{"compound": "ordered CuIn₀.₅Ga₀.₅O₂", "space_group": "P6̄m2", "method": "r²SCAN+D3(BJ)", "average electron effective mass [m_0]": 0.53}
{"compound": "Fr₄ZnSb₂", "space_group": "R3̄m", "method": "r2SCAN", "remark": "without LO-TO splitting", "highest-frequency Γ mode without LO–TO splitting [1/cm]": 277}
{"compound": "NiAuPb₂", "space_group": "P3̄m1", "system": "ε_biax = -1.2% in the (101̄0) plane", "method": "HSE06", "calculated electronic band gap [eV]": 0.0}
{"compound": "WRh₇", "space_group": "Fm3̄m", "method": "HSE06", "E_form [eV/atom]": -0.1}
{"compound": "MgLaScCd", "space_group": "F-43m", "method": "PBEsol", "mean density of states in a window of roughly ±0.2 eV centred on EF [states/eV per atom]": 1.220, "average electron speed at the Fermi level [10⁵ m/s]": 2.470}
{"compound": "Pb₃Sn₂S₄Se", "space_group": "R3m", "system": "ε_biax = -0.8% in the (0001) plane", "method": "r2SCAN", "a-axis length [angstrom]": 4.169, "volumetric mass density [g/cm^3]": 6.782, "mean nearest-neighbour (NN) spacing [angstrom]": 2.945, "shortest center-to-vertex distance in the S coordination polyhedron [angstrom]": 2.908, "maximum first-shell S–neighbour separation r_max [angstrom]": 2.983, "out-of-plane strain normal to (0001) [%]": 0.955}
{"compound": "K4SnPbSe2Te2", "space_group": "Pm", "method": "PBEsol", "lowest zone-centre optic mode frequency (negative when imaginary) [1/cm]": 36.44}
{"compound": "HfTi₂Pt₄P₄", "space_group": "I4̄2m", "method": "PBEsol+DMFT", "largest persistent d-electron local moment in the paramagnet [μ_B]": 0.000, "largest instantaneous d-electron local moment [μ_B]": 1.541}